Calculated properties

r²SCAN run on CaC2-type barium dioxide finished: wavenumber of the most intense infrared band = 169 cm-1, integrated intensity of the strongest infrared absorption band = 630 km/mol, IR intensity summed over all modes = 917 km/mol, highest polar longitudinal optical phonon frequency = 355 cm-1
r²SCAN run on Ba₂LuNbO₆ (Fm-3m, No. 225) finished: wavenumber of the most intense infrared band = 521 cm-1, integrated intensity of the strongest infrared absorption band = 4607 km/mol, IR intensity summed over all modes = 12821 km/mol, highest polar longitudinal optical phonon frequency = 698 cm-1
r2SCAN+U and HSE06 run on Cl₂Co₂O₅Sr₃ (Imm2, No. 44) finished: wavenumber of the most intense infrared band = 542 cm-1, integrated intensity of the strongest infrared absorption band = 1971 km/mol, IR intensity summed over all modes = 9468 km/mol, highest polar longitudinal optical phonon frequency = 731 cm-1
r2SCAN+rVV10 and r2SCAN run on BaS₄SnZn (Fdd2, No. 43) finished: wavenumber of the most intense infrared band = 335 cm-1, integrated intensity of the strongest infrared absorption band = 186 km/mol, IR intensity summed over all modes = 1948 km/mol, highest polar longitudinal optical phonon frequency = 392 cm-1
r²SCAN run on RhSSb (P2₁3, No. 198) finished: wavenumber of the most intense infrared band = 217 cm-1, integrated intensity of the strongest infrared absorption band = 416 km/mol, IR intensity summed over all modes = 711 km/mol, highest polar longitudinal optical phonon frequency = 345 cm-1
r²SCAN run on CdCu₂O₄ (I4₁/amd, No. 141) finished: wavenumber of the most intense infrared band = 600 cm-1, integrated intensity of the strongest infrared absorption band = 2230 km/mol, IR intensity summed over all modes = 3095 km/mol, highest polar longitudinal optical phonon frequency = 698 cm-1
r²SCAN run on cubic barium difluoride (Fm-3m, No. 225) finished: wavenumber of the most intense infrared band = 185 cm-1, integrated intensity of the strongest infrared absorption band = 655 km/mol, IR intensity summed over all modes = 655 km/mol, highest polar longitudinal optical phonon frequency = 340 cm-1; vs expt.: zone-centre LO phonon 333 cm⁻¹ (fluorite, 100 K)
r2SCAN+rVV10 and r2SCAN run on CdS (P63mc) finished: wavenumber of the most intense infrared band = 236 cm-1, integrated intensity of the strongest infrared absorption band = 363 km/mol, IR intensity summed over all modes = 551 km/mol, highest polar longitudinal optical phonon frequency = 301 cm-1; vs expt.: CdS (wurtzite, P63mc): zone-centre LO phonon 305 cm⁻¹ (A1, approximate)
r2SCAN+U and HSE06 run on MgVO3 (Pnma) finished: wavenumber of the most intense infrared band = 237 cm-1, integrated intensity of the strongest infrared absorption band = 1477 km/mol, IR intensity summed over all modes = 8380 km/mol, highest polar longitudinal optical phonon frequency = 867 cm-1
r2SCAN+U and HSE06 run on CoF₆Mg (P-31c, No. 163) finished: wavenumber of the most intense infrared band = 622 cm-1, integrated intensity of the strongest infrared absorption band = 548 km/mol, IR intensity summed over all modes = 2451 km/mol, highest polar longitudinal optical phonon frequency = 716 cm-1
r2SCAN+rVV10 and r2SCAN run on Se₂Te₄W₃ (P-6m2, No. 187) finished: wavenumber of the most intense infrared band = 202 cm-1, integrated intensity of the strongest infrared absorption band = 243 km/mol, IR intensity summed over all modes = 283 km/mol, highest polar longitudinal optical phonon frequency = 293 cm-1
r2SCAN+U and HSE06 run on KVO(PO4) (P212121) finished: wavenumber of the most intense infrared band = 1044 cm-1, integrated intensity of the strongest infrared absorption band = 877 km/mol, IR intensity summed over all modes = 4821 km/mol, highest polar longitudinal optical phonon frequency = 1172 cm-1
r²SCAN run on Mg3Nb6O11 (P-3m1) finished: wavenumber of the most intense infrared band = 604 cm-1, integrated intensity of the strongest infrared absorption band = 4470 km/mol, IR intensity summed over all modes = 18303 km/mol, highest polar longitudinal optical phonon frequency = 731 cm-1
r2SCAN+rVV10 and r2SCAN run on BeTe₂Zn (P-4m2, No. 115) finished: wavenumber of the most intense infrared band = 406 cm-1, integrated intensity of the strongest infrared absorption band = 674 km/mol, IR intensity summed over all modes = 1098 km/mol, highest polar longitudinal optical phonon frequency = 484 cm-1
r²SCAN run on O₇P₂SnZn (P-1, No. 2) finished: wavenumber of the most intense infrared band = 902 cm-1, integrated intensity of the strongest infrared absorption band = 1656 km/mol, IR intensity summed over all modes = 8723 km/mol, highest polar longitudinal optical phonon frequency = 1229 cm-1
r2SCAN+U and HSE06 run on Ca2NiWO6 (P21/c) finished: wavenumber of the most intense infrared band = 587 cm-1, integrated intensity of the strongest infrared absorption band = 1255 km/mol, IR intensity summed over all modes = 10420 km/mol, highest polar longitudinal optical phonon frequency = 772 cm-1
r²SCAN run on KHC₄O₄Cl₂ (P1, No. 1) finished: wavenumber of the most intense infrared band = 1233 cm-1, integrated intensity of the strongest infrared absorption band = 2926 km/mol, IR intensity summed over all modes = 12400 km/mol, highest polar longitudinal optical phonon frequency = 2132 cm-1
r2SCAN+rVV10 and r2SCAN run on Ba₂SrTe₃ (Immm, No. 71) finished: wavenumber of the most intense infrared band = 108 cm-1, integrated intensity of the strongest infrared absorption band = 255 km/mol, IR intensity summed over all modes = 882 km/mol, highest polar longitudinal optical phonon frequency = 151 cm-1
r2SCAN+rVV10 and r2SCAN run on La₄N₂S₃ (C2/m, No. 12) finished: wavenumber of the most intense infrared band = 485 cm-1, integrated intensity of the strongest infrared absorption band = 2933 km/mol, IR intensity summed over all modes = 9645 km/mol, highest polar longitudinal optical phonon frequency = 607 cm-1
r²SCAN run on AgBS2 (P21) finished: wavenumber of the most intense infrared band = 860 cm-1, integrated intensity of the strongest infrared absorption band = 862 km/mol, IR intensity summed over all modes = 1852 km/mol, highest polar longitudinal optical phonon frequency = 919 cm-1
r²SCAN run on MgScON (P4/mmm) finished: wavenumber of the most intense infrared band = 292 cm-1, integrated intensity of the strongest infrared absorption band = 2681 km/mol, IR intensity summed over all modes = 5785 km/mol, highest polar longitudinal optical phonon frequency = 714 cm-1
r²SCAN run on AgMgO₄P (I-4, No. 82) finished: wavenumber of the most intense infrared band = 1037 cm-1, integrated intensity of the strongest infrared absorption band = 1481 km/mol, IR intensity summed over all modes = 3798 km/mol, highest polar longitudinal optical phonon frequency = 1110 cm-1
r2SCAN+rVV10 and r2SCAN run on BiSb₃Te₆ (P2₁/m, No. 11) finished: wavenumber of the most intense infrared band = 75 cm-1, integrated intensity of the strongest infrared absorption band = 1450 km/mol, IR intensity summed over all modes = 4221 km/mol, highest polar longitudinal optical phonon frequency = 173 cm-1
r²SCAN run on AlH3 (R-3c) finished: wavenumber of the most intense infrared band = 1808 cm-1, integrated intensity of the strongest infrared absorption band = 2742 km/mol, IR intensity summed over all modes = 8935 km/mol, highest polar longitudinal optical phonon frequency = 1972 cm-1
r2SCAN and HSE06 run on Cr₂MgSe₄ (Fd-3m, No. 227) finished: wavenumber of the most intense infrared band = 288 cm-1, integrated intensity of the strongest infrared absorption band = 616 km/mol, IR intensity summed over all modes = 1591 km/mol, highest polar longitudinal optical phonon frequency = 316 cm-1
r²SCAN run on LuO₄Y (Cm, No. 8) finished: wavenumber of the most intense infrared band = 307 cm-1, integrated intensity of the strongest infrared absorption band = 918 km/mol, IR intensity summed over all modes = 3320 km/mol, highest polar longitudinal optical phonon frequency = 909 cm-1
r2SCAN and HSE06 run on MnS₄Sc₂ (C2/m, No. 12) finished: wavenumber of the most intense infrared band = 262 cm-1, integrated intensity of the strongest infrared absorption band = 1225 km/mol, IR intensity summed over all modes = 4704 km/mol, highest polar longitudinal optical phonon frequency = 415 cm-1
r2SCAN+U and HSE06 run on FeO₁₂P₃SrTi (R3c, No. 161) finished: wavenumber of the most intense infrared band = 928 cm-1, integrated intensity of the strongest infrared absorption band = 3161 km/mol, IR intensity summed over all modes = 22271 km/mol, highest polar longitudinal optical phonon frequency = 1243 cm-1
r²SCAN run on AgGaAl4S8 (P-42m) finished: wavenumber of the most intense infrared band = 469 cm-1, integrated intensity of the strongest infrared absorption band = 1384 km/mol, IR intensity summed over all modes = 5560 km/mol, highest polar longitudinal optical phonon frequency = 515 cm-1
r2SCAN+rVV10 and r2SCAN run on B1 rubidium chloride finished: wavenumber of the most intense infrared band = 127 cm-1, integrated intensity of the strongest infrared absorption band = 153 km/mol, IR intensity summed over all modes = 153 km/mol, highest polar longitudinal optical phonon frequency = 179 cm-1; vs expt.: zone-centre LO phonon 173 cm⁻¹ (infrared reflectivity oscillator fit)
r²SCAN run on K₃LiSi₄ (Pnma, No. 62) finished: wavenumber of the most intense infrared band = 464 cm-1, integrated intensity of the strongest infrared absorption band = 390 km/mol, IR intensity summed over all modes = 1438 km/mol, highest polar longitudinal optical phonon frequency = 498 cm-1
r²SCAN run on phenakite (beryllium orthosilicate) finished: wavenumber of the most intense infrared band = 693 cm-1, integrated intensity of the strongest infrared absorption band = 1278 km/mol, IR intensity summed over all modes = 5909 km/mol, highest polar longitudinal optical phonon frequency = 1122 cm-1